DFT results

At the WC level, the (110) facet of Al2GeS in I-42d, no. 122 (5.9 Å film) (remark: doubtful: it includes the strain energy of another functional's geometry) shows a surface energy of 0.75 J m-2.
At the PET-OMat-S (machine-learned potential) level, the (10-10) surface of La6ZnBi2 in P-62m (7.5 Å film) shows a surface energy of 0.66 J m-2.
According to DFT-PBEsol, the (110) facet of Ru-Rh-Pt-Al compound RuRhPt2Al4 in P4mm, no. 99 (6.5 Å film) has a surface energy of 1.70 J m-2.
At the PET-MAD-S 1.6 (machine-learned potential) level, the (10-10) facet of strontium lanthanum telluride Sr2LaTe3 in P-3m1, no. 164 (11.9 Å film) shows a surface energy of 0.70 J m-2.
At the r²SCAN+rVV10 level, the (0001) facet of Nb-Ni compound NbNi3 in R-3m, no. 166 (19.2 Å film) shows a surface energy of 2.60 J m-2.
According to PET-OMAD-S (machine-learned potential), the (110) facet of Ti-Nb compound TiNb in P4/mmm, no. 123 (7.2 Å film) has a surface energy of 1.82 J m-2.
According to vdW-DF2, the (110) facet of Sn3PdPt2La2Ca in Amm2, no. 38 (7.9 Å film) (remark: doubtful: it includes the strain energy of another functional's geometry) has a surface energy of 0.92 J m-2.
At the DFT-HSE06 level, the (001) surface of Zn3In in Cmcm (8.4 Å film) (remark: doubtful: it includes the strain energy of another functional's geometry) shows a surface energy of 0.56 J m-2.
According to DFT-r2SCAN, the (010) surface of Ca2ScSbO6 in P21/c (5.6 Å film) has a surface energy of 1.43 J m-2.
According to LDA+U, the (010) facet of lithium manganese fluoride LiMnF4 in P2_1/c, no. 14 (11.6 Å film) (remark: doubtful: it includes the strain energy of another functional's geometry) has a surface energy of 0.74 J m-2.
According to MACE-MPA-0 (machine-learned potential), the (10-10) facet of zirconium nickel gallium antimonide Zr2Ni4GaSb in P-3m1, no. 164 (10.7 Å film) has a surface energy of 1.94 J m-2.
At the DFT-r2SCAN level, the (010) facet of platinum nickel silver oxide PtNi2Ag3O6 in C2/m, no. 12 (13.5 Å film) shows a surface energy of 1.00 J m-2.